DFT results

OH/H₂O-terminated GaN(0001) (3:1, one ligand on every top Ga) after HCl adsorption at 3.8 nm⁻², lateral cell area of 1.05 nm² by r2SCAN+rVV10 (remark: a rebuilt layer, which a real surface needn't reach; from a provisional projection; the polar slab has an unscreened field; the starting surface has a lower form) -> mean H-N ICOHP (added H bonded to 1 N) -8.92 eV, mean H-N bond order ICOBI (added H bonded to 1 N) 0.84